Relaxed structures from a DFT study of interstitial Cu in HfZrO4 (P21)

They can include metastable forms and reference structures, such as a clean host or a free molecule. Learned potentials proposed many of the starting structures, and made any amorphous part.

A periodic cell (CuHf16O64Zr16, charge +1), relaxed in r2SCAN with forces of up to 0.11 eV/Å left:
97
Lattice="-0.0046 0 10.5321 10.0993 0 5.2652 -0.0023 10.1551 5.266" pbc="T T T"
O 2.141 0.686 1.96
Zr 1.01 2.55 2.503
O 2.742 3.373 3.469
O 5.271 1.24 3.878
O 0.159 1.263 3.882
O 0.201 6.348 3.873
O 0.159 3.82 4.082
O 2.859 0.736 4.586
O 7.914 0.752 4.558
O 2.865 5.86 4.579
Hf 3.883 2.533 5.131
Hf 6.242 0.003 5.434
Hf 1.192 5.078 5.437
O 7.248 3.271 5.943
O 2.2 3.282 5.985
O 2.233 8.398 5.986
O 4.861 1.269 6.463
O 9.886 1.281 6.482
O 4.869 6.356 6.469
O 4.87 3.813 6.654
O 2.16 0.712 7.191
O 7.213 0.697 7.185
O 2.17 5.806 7.179
O 7.21 5.777 7.184
Zr 1.16 2.547 7.723
Zr 6.261 2.552 7.705
Zr 1.179 7.63 7.731
Zr 6.263 7.614 7.743
Zr 3.89 5.121 8.037
Zr 8.912 5.107 8.08
Zr 3.88 10.065 8.127
O 7.964 3.231 8.596
O 2.888 3.279 8.56
O 2.897 8.28 8.641
O 7.963 8.322 8.617
O 0.186 1.276 9.141
O 5.237 1.271 9.09
O 0.21 6.354 9.143
O 5.248 6.352 9.141
O 0.219 3.814 9.332
O 5.288 3.827 9.277
O 0.209 8.888 9.339
O 5.252 8.865 9.354
O 2.854 0.749 9.798
O 7.89 0.735 9.833
O 2.878 5.788 9.84
O 7.908 5.825 9.832
Hf 3.893 2.542 10.162
Hf 8.908 2.538 10.38
Hf 3.885 7.595 10.392
Hf 8.949 7.625 10.37
Hf 1.189 0.018 10.713
Hf 1.196 5.077 10.706
Hf 6.232 5.087 10.705
Hf 1.179 10.15 10.716
O 2.21 3.229 11.234
O 7.247 3.282 11.231
O 2.219 8.365 11.249
O 7.276 8.363 11.24
O 4.85 1.29 11.712
O 9.904 1.274 11.739
O 9.922 6.356 11.737
O 4.871 6.361 11.758
O 4.9 3.848 11.933
O 9.912 3.817 11.935
O 4.89 8.884 11.935
O 9.928 8.896 11.931
O 2.18 5.789 12.447
O 7.223 0.714 12.454
O 7.227 5.794 12.45
Cu 3.548 2.39 12.651
Zr 6.296 2.539 13.018
Zr 1.194 7.622 13.011
Zr 6.26 7.634 12.999
Zr 8.934 0.002 13.339
Zr 8.939 5.11 13.338
Zr 3.869 10.137 13.3
Zr 8.9 10.138 13.338
Zr 3.892 5.167 13.367
O 7.962 3.27 13.879
O 2.917 8.305 13.877
O 7.965 8.308 13.886
O 5.266 6.369 14.417
O 5.212 3.812 14.592
O 0.217 8.893 14.608
O 5.258 8.901 14.605
O 7.919 5.814 15.106
Hf 8.934 2.547 15.616
Hf 3.89 7.643 15.647
Hf 8.948 7.614 15.647
Hf 6.229 5.079 15.958
Hf 6.233 10.15 15.974
O 7.268 8.366 16.504
O 9.922 6.349 17.01
O 9.889 3.827 17.185
O 4.895 8.884 17.22
O 9.932 8.885 17.21

A periodic cell (CuHf16O64Zr16, charge -1), relaxed in r2SCAN with forces of up to 0.21 eV/Å left:
97
Lattice="-0.0046 0 10.5321 10.0993 0 5.2652 -0.0023 10.1551 5.266" pbc="T T T"
O 2.153 0.719 1.939
Zr 1.173 2.546 2.452
Zr 3.894 0.119 2.777
O 2.913 3.232 3.342
O 0.2 1.237 3.87
O 5.258 1.316 3.903
O 0.198 6.335 3.852
O 0.211 3.805 4.044
O 7.904 0.735 4.566
O 2.875 0.76 4.598
O 2.845 5.816 4.571
Hf 3.879 2.549 5.142
Hf 1.178 0.005 5.437
Hf 1.16 5.062 5.438
Hf 6.243 0.026 5.463
O 2.167 3.244 5.941
O 7.24 3.256 5.96
O 2.202 8.303 6.011
O 9.88 1.245 6.486
O 4.863 1.285 6.491
O 4.856 6.386 6.495
O 4.852 3.823 6.689
O 2.14 0.706 7.199
O 7.226 0.672 7.205
O 2.151 5.681 7.175
O 7.198 5.789 7.219
Zr 1.162 2.52 7.718
Zr 6.253 2.533 7.727
Zr 6.218 7.646 7.741
Zr 1.3 7.501 7.857
Zr 3.839 0.021 8.095
Zr 8.901 5.082 8.084
Zr 3.843 5.004 8.198
O 2.926 3.12 8.54
O 8.014 3.209 8.578
O 7.957 8.301 8.617
O 2.915 8.545 8.589
O 0.176 1.25 9.14
O 5.22 1.252 9.139
O 0.008 6.308 9.085
O 5.19 6.402 9.167
O 5.459 3.727 9.251
O 0.189 3.784 9.283
O 5.291 8.956 9.304
O 0.196 8.839 9.39
O 2.423 6.389 9.577
O 7.9 0.731 9.84
O 7.895 5.808 9.839
O 2.842 0.688 9.852
Hf 8.933 2.526 10.345
Hf 3.868 2.612 10.34
Hf 3.867 7.799 10.303
Hf 8.942 7.606 10.391
Hf 1.032 5.051 10.642
Hf 6.207 0.021 10.693
Hf 6.194 5.054 10.689
Cu 3.486 5.151 10.819
O 2.052 3.116 11.211
O 7.303 3.291 11.249
O 7.257 8.362 11.238
O 2.237 8.444 11.303
O 4.869 1.317 11.729
O 9.894 1.257 11.736
O 9.908 6.321 11.72
O 4.801 6.404 11.746
O 9.907 3.794 11.912
O 4.875 8.929 11.928
O 4.984 3.804 12.04
O 9.942 8.843 11.989
O 2.187 5.717 12.373
O 7.166 5.818 12.444
O 7.207 0.683 12.463
Zr 6.276 2.522 13.027
Zr 1.192 7.619 12.995
Zr 6.209 7.648 12.998
Zr 8.848 5.064 13.274
Zr 8.944 10.12 13.337
Zr 3.897 5.062 13.45
O 7.953 3.233 13.891
O 2.893 8.297 13.893
O 7.911 8.319 13.892
O 5.242 6.362 14.432
O 0.202 8.87 14.623
O 5.238 8.89 14.6
O 5.238 3.829 14.652
O 7.853 5.787 15.113
Hf 8.927 2.516 15.636
Hf 8.881 7.597 15.626
Hf 3.884 7.633 15.664
Hf 6.195 5.09 16.018
Hf 1.178 10.123 16.018
O 7.229 8.355 16.507
O 9.896 6.357 16.997
O 9.855 3.823 17.156
O 4.859 8.929 17.199
O 9.925 8.875 17.229
Zr 8.922 10.136 18.607

A periodic cell (CuHf16O64Zr16, atomic moments summing to 0.8 μB), relaxed in r2SCAN with forces of up to 0.20 eV/Å left:
97
Lattice="-0.0046 0 10.5321 10.0993 0 5.2652 -0.0023 10.1551 5.266" pbc="T T T"
O 2.102 0.675 1.945
Zr 1.021 2.532 2.511
Zr 3.908 0.003 2.839
O 2.633 3.564 3.534
O 0.201 6.327 3.847
O 5.387 1.211 3.947
O 0.163 1.254 3.89
O 0.11 3.805 4.103
O 2.855 0.749 4.593
O 7.957 0.712 4.583
O 2.865 5.931 4.596
Hf 3.882 2.513 5.062
Hf 1.223 5.041 5.409
O 7.25 3.271 5.943
O 2.219 3.264 6.006
O 2.228 8.396 5.979
O 4.846 1.276 6.468
O 9.864 1.276 6.493
O 4.866 6.366 6.47
O 4.875 3.821 6.645
O 2.148 0.695 7.199
O 7.207 0.689 7.196
O 2.172 5.785 7.177
O 7.203 5.774 7.187
Zr 1.174 2.54 7.728
Zr 6.242 2.552 7.699
Zr 1.202 7.621 7.723
Zr 6.247 7.624 7.744
Zr 3.888 5.104 8.036
Zr 8.9 5.088 8.078
O 7.943 3.219 8.597
O 2.892 3.265 8.589
O 2.883 8.315 8.634
O 7.967 8.307 8.61
O 0.201 1.271 9.147
O 5.241 1.274 9.085
O 0.207 6.342 9.13
O 5.241 6.346 9.135
O 0.219 3.804 9.341
O 5.28 3.821 9.287
O 0.205 8.881 9.336
O 5.257 8.864 9.341
O 2.863 0.734 9.807
O 7.907 0.728 9.827
O 2.868 5.797 9.83
O 7.898 5.817 9.829
Hf 3.906 2.519 10.204
Hf 8.892 2.531 10.394
Hf 3.877 7.611 10.361
Hf 8.96 7.605 10.364
Hf 1.183 0.015 10.719
Hf 1.191 5.077 10.704
Hf 6.223 5.089 10.707
Hf 1.175 10.147 10.712
Hf 6.247 10.149 10.711
O 7.238 3.292 11.235
O 7.284 8.338 11.237
O 2.217 8.371 11.243
O 2.219 3.215 11.261
O 4.912 1.265 11.667
O 9.906 1.267 11.741
O 9.934 6.328 11.709
O 4.871 6.374 11.748
O 9.922 3.8 11.946
O 4.866 3.852 11.926
O 4.89 8.89 11.922
O 9.925 8.877 11.927
O 2.186 5.818 12.423
O 7.241 0.7 12.452
O 7.223 5.787 12.453
Cu 3.535 2.523 12.744
Zr 6.246 2.524 13.013
Zr 1.196 7.626 13.007
Zr 6.259 7.637 12.987
Zr 8.935 5.086 13.328
Zr 8.911 10.134 13.33
Zr 3.873 10.15 13.293
Zr 3.875 5.214 13.389
O 7.952 3.251 13.88
O 2.928 8.31 13.863
O 7.962 8.305 13.884
O 5.278 6.388 14.428
O 5.207 3.836 14.579
O 0.225 8.876 14.602
O 5.268 8.911 14.582
O 7.922 5.801 15.105
Hf 8.924 2.537 15.611
Hf 8.949 7.603 15.636
Hf 3.901 7.678 15.654
Hf 6.225 5.084 15.961
Hf 6.257 10.133 15.958
O 7.268 8.34 16.5
O 9.921 6.341 16.998
O 9.902 3.82 17.194
O 4.898 8.898 17.206
O 9.928 8.88 17.203
Zr 8.934 10.152 18.613

A periodic cell (CuHf16O64Zr16, charge -3, net moment 2 μB), relaxed in HSE06 with forces of up to 0.15 eV/Å left:
97
Lattice="-0.0046 0 10.5321 10.0993 0 5.2652 -0.0023 10.1551 5.266" pbc="T T T"
Zr 1.171 2.748 2.399
Cu 1.494 0.123 2.849
O 2.867 3.362 3.409
O 5.241 1.302 3.889
O 0.182 6.391 3.861
O 0.206 1.335 3.95
O 0.119 3.876 4.091
O 7.898 0.728 4.565
O 2.846 0.751 4.573
O 2.855 5.829 4.558
Hf 3.853 2.552 5.082
Hf 6.218 0.016 5.441
Hf 1.139 0.033 5.511
Hf 1.186 5.1 5.457
O 2.149 8.289 5.901
O 7.17 3.238 5.957
O 2.162 3.267 5.987
O 4.826 1.274 6.484
O 9.877 1.33 6.477
O 4.853 6.336 6.47
O 4.841 3.807 6.707
O 2.139 0.735 7.201
O 7.198 0.714 7.177
O 2.17 5.759 7.195
O 7.214 5.805 7.191
Zr 6.198 7.623 7.732
Zr 1.17 7.72 7.716
Zr 6.205 2.528 7.759
Zr 1.157 2.58 7.764
Zr 3.862 0.01 8.039
Zr 3.944 10.128 8.002
Zr 3.834 5.065 8.11
Zr 8.921 5.108 8.081
O 2.865 3.208 8.636
O 7.899 3.269 8.603
O 3.019 8.161 8.558
O 7.93 8.32 8.58
O 0.164 1.327 9.147
O 5.197 1.251 9.105
O 5.242 6.318 9.122
O 0.148 6.397 9.126
O 0.191 3.868 9.298
O 5.29 8.878 9.294
O 5.198 3.778 9.37
O 0.07 8.879 9.428
O 2.829 0.633 9.747
O 7.907 0.77 9.804
O 2.841 5.831 9.826
O 7.883 5.784 9.829
Hf 3.86 7.622 10.341
Hf 8.894 7.62 10.334
Hf 8.917 2.561 10.362
Hf 3.719 2.402 10.479
Hf 6.189 5.039 10.696
Hf 1.134 5.179 10.709
O 2.187 3.534 11.195
O 7.156 8.31 11.195
O 2.169 8.389 11.208
O 7.245 3.282 11.256
O 5.029 1.28 11.679
O 4.854 6.332 11.722
O 9.909 6.344 11.738
O 9.869 1.309 11.794
O 9.694 8.818 11.818
O 9.904 3.828 11.95
O 4.838 8.891 11.909
O 4.862 3.789 12.006
O 2.589 1.316 12.061
O 2.192 5.94 12.443
O 7.254 0.701 12.462
O 7.212 5.795 12.461
Zr 6.238 2.532 13.008
Zr 6.218 7.624 12.962
Zr 1.176 7.678 13.022
Zr 3.835 5.096 13.32
Zr 8.923 5.119 13.315
Zr 8.966 10.142 13.32
Zr 8.926 0.036 13.367
O 2.91 8.323 13.836
O 7.929 3.272 13.861
O 7.884 8.313 13.874
O 5.215 6.354 14.373
O 5.253 8.889 14.541
O 5.236 3.828 14.604
O 0.196 8.933 14.585
O 7.893 5.786 15.102
Hf 8.91 2.575 15.624
Hf 3.879 7.617 15.601
Hf 8.866 7.599 15.646
Hf 6.258 10.153 15.923
Hf 6.204 5.057 15.984
Hf 1.161 10.127 16.083
O 7.222 8.355 16.513
O 9.741 3.873 17.095
O 9.886 6.417 17.051
O 4.847 8.852 17.114
O 9.909 8.932 17.247
